Computed values

Mg<sub>4</sub>SSe<sub>3</sub> [Cm, #8] | DFT (PBEsol) (remark: without LO-TO splitting) | highest optical phonon frequency at Γ: 324 cm-1